Calculated properties

* Ni2Al (space group Pnma): r2SCAN interband part of Im ε(ω) at a photon energy of 3 eV 8.2, interband part of Im ε(ω) at a photon energy of 5 eV 11